Computed values

IrAsS [Pca2₁, No. 29], at T = 600 K by r2SCAN meta-GGA → κL,a 16 W m⁻¹ K⁻¹, b-direction phonon thermal conductivity kph 15 W m⁻¹ K⁻¹, lattice thermal conductivity along [001] 17 W m⁻¹ K⁻¹
Ca4Si2O7F2 [P21/c], at 300 K by r2SCAN meta-GGA → κL,a 1.7 W m⁻¹ K⁻¹, b-direction phonon thermal conductivity kph 1.5 W m⁻¹ K⁻¹, lattice thermal conductivity along [001] 1.6 W m⁻¹ K⁻¹
AgSnTeO₆ [C2/c, No. 15], at T = 600 K by r2SCAN meta-GGA → κL,a 4.5 W m⁻¹ K⁻¹, b-direction phonon thermal conductivity kph 3.8 W m⁻¹ K⁻¹, lattice thermal conductivity along [001] 1.9 W m⁻¹ K⁻¹
CdZn4Se5 [I-4m2], at 300 K by r2SCAN meta-GGA → κL 7.5 W m⁻¹ K⁻¹, kL (no isotope scattering) 7.8 W m⁻¹ K⁻¹, lattice contribution to the thermal conductivity with 100 nm grains 3.9 W m⁻¹ K⁻¹, lattice thermal diffusivity αL 4.5 mm²/s, constant-volume heat capacity 1.65 MJ/(m³ K), anharmonic linewidth/frequency (heat-capacity-weighted, %) 1.3
Ba₆Ni₅O₁₅ [R32, No. 155], at T = 300 K by r²SCAN+U → κL,a 1.9 W m⁻¹ K⁻¹, b-direction phonon thermal conductivity kph 1.9 W m⁻¹ K⁻¹, lattice thermal conductivity along [001] 2.5 W m⁻¹ K⁻¹
GeRuS [Pmn2₁, No. 31], at T = 600 K by r2SCAN meta-GGA → κL,a 12 W m⁻¹ K⁻¹, b-direction phonon thermal conductivity kph 8.8 W m⁻¹ K⁻¹, lattice thermal conductivity along [001] 8.3 W m⁻¹ K⁻¹
silver iron oxide (AgFeO₂) [C2/c, No. 15], at T = 300 K by r²SCAN+U → κL,a 7.1 W m⁻¹ K⁻¹, b-direction phonon thermal conductivity kph 8.9 W m⁻¹ K⁻¹, lattice thermal conductivity along [001] 9.7 W m⁻¹ K⁻¹
Ca2NbWO6 [P21/c], at 300 K by r²SCAN+U → κL,a 5.3 W m⁻¹ K⁻¹, b-direction phonon thermal conductivity kph 5.2 W m⁻¹ K⁻¹, lattice thermal conductivity along [001] 5.2 W m⁻¹ K⁻¹